Compound  Space group  Functional  ΔE (vs. P6322 phase) [meV per atom]
O2 Si1  P6_222, hexagonal  PBE  7.80